First-principles data

- BaMgPd in Cmcm: r²SCAN+rVV10 mean Bader atomic volume of barium 38.0 Å3, mean Bader atomic volume of magnesium 7.6 Å3, mean Bader atomic volume of palladium 46.5 Å3
- TaNbPd6 in Pmm2, no. 25: r2SCAN product of resistivity and electron mean free path along the least favourable axis 23.6 ×10⁻¹⁶ Ω m²
- C18H8Cl2CuI2N2O2 in P21/c, no. 14: r²SCAN+rVV10 computed band gap 1.5 eV
- AgAu8Zn2 in C2/m, no. 12: r2SCAN Au–Zn nearest-neighbor distance 2.71 Å, Ag–Au nearest-neighbor distance 2.82 Å
- Na2AgPSe4 in I-4, no. 82: r²SCAN+rVV10 mean atomic volume 25 Å3/atom
- ZrPdGa in P63/mmc, no. 194: r2SCAN plasma energy 3.73 eV, vF,rms 4.40 ×10⁵ m/s, λ × ρ0 17.2 ×10⁻¹⁶ Ω m², minimum plasma frequency 3.37 eV, maximum Drude plasma frequency 4.35 eV, ρ × λ (best axis) 11.7 ×10⁻¹⁶ Ω m²
- CaLaPd8B2 in P6/mmm, no. 191: r2SCAN mean atomic volume 16 Å3/atom
- InSn2Bi in P4/mmm: r²SCAN+rVV10 density of states at the Fermi energy 0.39 per eV per atom
- Mn3Si3O10 in C2/c, no. 15: r²SCAN+U 3d-projected electron count per Mn site in the occupied bands 5.0, VBM-referenced center of mass of the occupied Mn 3d partial DOS -3.34 eV, 3p-projected electron count per Si site in the occupied bands 0.9, VBM-referenced center of mass of the occupied Si 3p partial DOS -5.52 eV, 2p-projected electron count per O site in the occupied bands 5.1, VBM-referenced center of mass of the occupied O 2p partial DOS -3.93 eV
- SrMo6S8 in R-3: r2SCAN reflectance at 450 nm 40 %, reflectance at 550 nm 46 %, reflectance at 633 nm 40 %, reflectance at 650 nm 40 %
- Na2TcBr6 in P21/c, no. 14: r²SCAN+rVV10 valence-band separation Ev1 − Ev2 within the VBM spin channel 0.00 eV
- C3H4KN3O4 in C2/m, no. 12: HSE06 computed band gap 6.0 eV
- Sc2Fe2Co15 in R-3m, no. 166: r2SCAN plasma energy 4.16 eV, vF,rms 3.53 ×10⁵ m/s, λ × ρ0 14.5 ×10⁻¹⁶ Ω m², minimum plasma frequency 4.14 eV, maximum Drude plasma frequency 4.21 eV, ρ × λ (best axis) 14.3 ×10⁻¹⁶ Ω m²
- KNaSiF6 in Pnma, no. 62: HSE06 computed band gap 9.6 eV
- Ba2Pd3PtGa4 in P-4m2, no. 115: r2SCAN elastic stiffness constant C11 111 GPa, elastic stiffness constant C12 52.1 GPa, elastic stiffness constant C13 65.8 GPa, elastic stiffness constant C33 90.0 GPa, elastic stiffness constant C44 30.9 GPa, elastic stiffness constant C66 0.8 GPa
- ZrSn(PO4)2 in C2/m: r2SCAN shear modulus μ 37.5 GPa, elastic modulus (E) 94.2 GPa, Poisson ratio 0.26, mass per unit volume 3.95 g/cm3, bulk modulus B 53.2 GPa, universal anisotropy index A^U 1.3
- Ca2SnO4 in Pbam, no. 55: r²SCAN shifted to the HSE06 gap index of refraction along a at a wavelength of 589 nm 1.90, index of refraction along b at a wavelength of 589 nm 1.88, refractive index nc at 589 nm 1.91
- Li4Sr3Ge2N6 in C2/m, no. 12: r2SCAN elastic stiffness constant C11 164 GPa, elastic stiffness constant C12 65.2 GPa, elastic stiffness constant C13 60.7 GPa, elastic stiffness constant C22 151 GPa, elastic stiffness constant C23 46.5 GPa, elastic stiffness constant C33 171 GPa
- CaPtGa2Al in Imm2: r2SCAN Pt–Al nearest-neighbor distance 2.48 Å, Pt–Ga nearest-neighbor distance 2.48 Å, Ca–Ga nearest-neighbor distance 3.17 Å
- RuIrZn in I4mm, no. 107, Mössbauer hyperfine parameters of 193Ir: r2SCAN Ir isomer shift relative to Ir metal 0.47 mm/s
- PdGeTe4 in P2/m, no. 10: r²SCAN+rVV10 reflectance at 450 nm 78 %, reflectance at 550 nm 81 %, reflectance at 633 nm 82 %, reflectance at 650 nm 81 %
- CaMgMnF6 in P-31c: r²SCAN+U magnetic moment per atom 0.0 μ_B/atom
- mu-phase Ta7Fe6: r2SCAN K0 202 GPa
- Mg5Pt4Zn4 in I4/m, no. 87: r2SCAN Vzz at the Zn nucleus 7.00 ×10²¹ V/m², asymmetry parameter of the electric field gradient at Zn 0.38, magnitude of e²qQ/h at the Zn site 20.7 MHz, Zn NQR frequency ν_NQR (highest line) 6.04 MHz